{"compound": "polar orthorhombic ZrO2 (space group Pca2_1) with 3.12% of the cations replaced by Ca and 3.12% by Mo", "system": "cell and ions relaxed to zero stress, single Zr30CaMoO64 SQS cell", "method": "r2SCAN+rVV10", "remark": "not checked against measurements", "isotropic aggregate bulk modulus, (K_V + K_R)/2 [GPa]": 192, "G_VRH [GPa]": 103}